Computed values

## VFeCl6, sheet
GGA-PBEsol results
net magnetic moment: 0.38 μB per atom

## monoclinic HfMoN<sub>2</sub> (#12)
GGA-PBEsol results
volume: 10.5 Å³ per atom

## hexagonal Tm (#194)
r²SCAN results
density of states within about 0.2 eV of the Fermi level: 2.842 states/eV per atom
mean Fermi velocity: 0.912 10⁵ m/s
spin polarisation near the Fermi level: -76.21 %
largest spin moment on one atom: 1.371 μB
experiment: ordered moment = 7 μB (hexagonal, for Tm, neutron diffraction)

## V4S7Se (R3m)
GGA-PBE results
formation energy: -0.78 eV per atom

## BiCl<sub>3</sub>, isolated sheet, uniaxial strain ε<sub>yy</sub> = -1.6%, y in-plane and ⊥ shortest lattice vector
revPBE results
ionization potential: 7.74 eV

## hexagonal ZrCo<sub>6</sub>Si<sub>6</sub> (#191)
GFN1-xTB (tight binding) results
elastic constant C44: 76.35 GPa
Poisson's ratio (Hill average): 0.330
longitudinal speed of sound in a polycrystal: 6.538 km/s
transverse speed of sound in a polycrystal: 3.296 km/s
elastic Debye temperature: 472.4 K

## hexagonal TiMoN<sub>2</sub> (#174), uniaxial [11-20] strain of +2%
GGA-PBE results
remark: doubtful
density of states within about 0.4 eV of the Fermi level: 0.244 states/eV per atom

## trigonal Sn<sub>2</sub>Sb<sub>2</sub>O<sub>5</sub> (#164)
LDA results
volume: 15.4 Å³ per atom